Calculated properties

copper(II) fluoride (space group Pna21, #33)
functional: a study of an altermagnet's splitting in HSE06 (with r2SCAN's k-mesh correction)
remark: from a coarse k-mesh
mean altermagnetic splitting in HSE06: 0.026 eV

FeVO3 (space group R3c, #161)
functional: a study of an altermagnet's splitting in HSE06 (with PBE+U's k-mesh correction)
mean altermagnetic splitting in HSE06: 0.044 eV

CoTeO4 (space group P21/c, #14)
functional: a test of r2SCAN+U+rVV10's magnetic order (no splitting calculated)
mean altermagnetic splitting in HSE06: 0.000 eV

sodium cobalt oxide (space group Pna21, #33)
functional: a study of an altermagnet's splitting in HSE06 (with r2SCAN+U's k-mesh correction)
mean altermagnetic splitting in HSE06: 0.031 eV

Na2CrO3 (space group Cmc21, #36)
functional: a test of r2SCAN's magnetic order (no splitting calculated)
mean altermagnetic splitting in HSE06: 0.000 eV

K2MgCrF6 (space group P42/mmc)
functional: a test of r2SCAN+U's magnetic order (no splitting calculated)
mean altermagnetic splitting in HSE06: 0.000 eV

TlMnCl3 (space group Imma)
functional: a study of an altermagnet's splitting in HSE06 (with r2SCAN+U+rVV10's k-mesh correction)
remark: from a coarse k-mesh
mean altermagnetic splitting in HSE06: 0.028 eV

Bi2CuO4 (space group Pnnm)
functional: a test of r2SCAN's magnetic order (no splitting calculated)
mean altermagnetic splitting in HSE06: 0.000 eV